Calculated properties

With PBEsol on r²SCAN+rVV10 geometries, we obtain for a free-standing (-111) slab of monoclinic (P21/c) HfO2 with 6 cation layers (bare, doped with 1 Zr for Hf per 44 Å² cell, dopants in the middle layers) (remark: not checked against measurements) a solution energy (taking up monoclinic ZrO2 and giving off monoclinic HfO2) of 0.001 eV per Zr and a magnitude of the doping-induced change in the vacuum-level step of 0.03 eV.

Calculations on the initial uptake of tricarbonyl(trimethylenemethane)ruthenium after the inhibitor trimethoxy(propyl)silane (100 Pa; a layer with a one-molecule gap in each cell wherever it stays) on non-crystalline MoO3 bearing 4.1 surface OH per nm² as a stand-in for the native oxide of Mo metal in comparison with non-crystalline SiO2 bearing 4.1 surface OH per nm² (p_precursor = 10 Pa) with transition-state theory on r²SCAN+rVV10 (no better than guessing on published processes) (remark: this method missed its lab check on sticking probabilities; first steps on ideal surfaces, not a film's selectivity; one patch of a glass that a learned potential made; the reference surface relaxed to a lower form; the slab has a lower form; this approach missed its lab check on selectivity; uptake on oxidised Mo is rough) yield a log₁₀ of the uptake-rate ratio of oxidized Mo to SiO2 at 150 °C of 2.5.

With r²SCAN-D4//ωB97X-D3(BJ), we obtain for the gas-phase ion-pair formation e⁻ + AsH2(NHtBu) → AsH(NHtBu)⁺ + H⁻ + e⁻ (remark: not checked against measurements) a 0 K thermochemical threshold energy of 8.82 eV.

Calculations on D022 Al3Ti (space group I4/mmm, tetragonal) (cell and coordinates from the r²SCAN meta-GGA) with PBEsol + Boltzmann transport with a constant mean free path (remark: not checked against measurements) yield a transverse Lorentz-force magnetoresistance Δρ/ρ (mean over three axes, B × MFP = 100 T nm) of 0.55 %, a transverse Lorentz-force magnetoresistance Δρ/ρ (mean over three axes, B × MFP = 1000 T nm) of 22 %, a longitudinal orbital MR ratio [ρ(B) − ρ(0)]/ρ(0) at Bℓ = 100 T nm, three-axis mean of 0.23 % and a longitudinal orbital MR ratio [ρ(B) − ρ(0)]/ρ(0) at Bℓ = 1000 T nm, three-axis mean of 8.6 %.

Calculations on ferroelectric orthorhombic (Pca2_1) Hf0.5Zr0.5O2(111) sandwiched between short-circuited V-terminated VN(111) electrodes (6 cation monolayers, chemically ordered, rocksalt VN epitaxially strained to the ferroelectric, atomically sharp interfaces, monodomain, P referenced to the Fm-3m fluorite phase) with r²SCAN+rVV10 (remark: not checked against measurements; the electrode is strained by up to 6.9%; an electrode reconstructed) yield a P_⊥ (E = 0, mid-film structure, vs. cubic fluorite) of 32.1 μC cm⁻², a D-field in the middle of the film of 31.8 μC cm⁻² and an ε_zz at the film center (relative to bulk at the same in-plane lattice) of -0.1 %.

Calculations on Si on As's site next to interstitial H in zinc-blende GaAs (space group F-43m) (charge 0, nearly C3v symmetry, local vibrational mode: the highest of 6, mainly a stretch of Si-H) with PBEsol at r²SCAN's lattice (remark: rough, as the stretch pulls hard on its neighbours) yield a harmonic vibrational frequency (64-site supercell, single k-point) of 2016 1/cm.

Calculations on the reaction AlH3(N(CH3)3)* → AlH3* + N(CH3)3* on Mo(110) precovered with 10.7 F per nm² (surface cell area 1.12 nm²) with harmonic transition-state theory on r²SCAN+rVV10//rev-vdW-DF2 (remark: the same calculation in rev-vdW-DF2 missed its lab check on clean surfaces' barriers; the layer has a lower arrangement that the search missed; the barrier may be too high, as the path starts above the reactants' lowest state; the layer rearranges into a higher form than its reference, and a lower one may exist; only an estimate, as no saddle converged; may be too fast, as any rise to the separated fragments isn't counted) yield a decadic logarithm of the reactive sticking coefficient at 300 °C in the absence of blocking by the layer of 0.0.

With r²SCAN+rVV10, we obtain for the band of the bend of OH bonded to Si (the higher in wavenumber of 2 such; one mode per cell) at the reacting site after the step O-H* + SiH3(NiPr2) → O-SiH3* + HNiPr2 on (101) surface of α-cristobalite SiO2 with 4.9 Q³ silanols/nm² (cell area 1.6 nm²) (remark: not checked against measurements; the product may have lower forms; less sure, as it couples to atoms that were held) an infrared intensity per cell for polarization perpendicular to the surface of 44 km/mol.

Calculations on Mo in place of one Si atom 3.1 Å below the Ni-terminated δ-Ni2Si(100) surface (axes b < a < c) with r²SCAN+rVV10 on rescaled rev-vdW-DF2 geometries (remark: the same calculation in rev-vdW-DF2 missed its lab check on pure metals; reference state: metastable, as a structure with a displaced host atom lies lower) yield a segregation energy relative to the equivalent site 3.5 Å below the surface (negative if this site is favored) of 0.08 eV.

Calculations on the complex formed by phosphorus on the carbon site and a vacant silicon site in 4H-SiC (hk configuration, Si(h) and C(k) sites, total magnetic moment 1 μ_B for q = 0 and 0 μ_B for q = -1) with HSE (remark: the same atoms are lower as another defect; the spin is unsure; it has rearranged away from the named sites; one charge would lose its carrier to a band; such values missed their lab check) yield a relaxation energy in charge state 0, from the equilibrium geometry of charge state -1 of 1.97 eV.

Calculations on 2-atom Au cluster on the Ir(111) surface (prior to any reaction with the substrate) with RPBE (remark: the same calculation in r2SCAN+rVV10 missed its lab check) yield an energy of the heaped or upright form less the flat-lying form of 0.90 eV.

Calculations on an O atom (bonded to 2 In and 2 Zn; 3.22 Å from the defect) at interstitial H (charge -1; as a hydroxyl; nearest metals Zn at 2.5 Å, In at 2.6 Å, In at 2.6 Å, Ga at 2.7 Å and Zn at 2.9 Å) in amorphous 5:1:6 indium-gallium-zinc oxide with r²SCAN (remark: such values missed their lab check; a learned potential made the glass; it may ionize in a larger cell; metals trap two of the electrons, and in HSE06 such forms are almost never as stable as charge +1) yield an oxygen-17 quadrupolar coupling C_Q of -3.63 MHz and an EFG asymmetry parameter η of 0.86.

Calculations on interstitial Cu in Ta3N5 (space group Cmcm) with r²SCAN yield a Bader charge of the Cu atom in charge state +3 of 0.89 e, a Bader charge of the Cu atom in charge state +2 of 0.83 e and a Bader charge of the Cu atom in charge state +1 of 0.60 e.

Calculations on Co on Hf's site in monoclinic HfO2 (space group P21/c) (net spin 3 μB at charge +2 and 2 μB at charge +1, in a metastable form at charge +1) with r²SCAN (remark: the same atoms are lower as another defect; the spin is unsure; one charge would lose its carrier to a band; the host also self-traps holes; such barriers missed their lab check, and real ones can be far lower) yield a ΔE_b for hole capture, q = +1 (classical, from potential energy curves along the configuration coordinate) of 0.14 eV.

With r²SCAN+rVV10, we obtain for single Pb atom on freestanding pristine monolayer GaSe (remark: not checked against measurements; the top is a crossing of two electronic states) a barrier to cross the sheet from its landing position of 1.76 eV.

Calculations on the fcc Cu(111) / Sc-terminated CrB-type ScSi(010) junction (lower crystal first, 16:6 ratio of surface cells, max. strain 0.9%, 5° between close-packed directions of adjacent crystals) with r²SCAN (remark: this method missed its lab check; an idealized interface) yield an interfacial work of adhesion, ScSi overlayer on Cu of 1.97 J m⁻².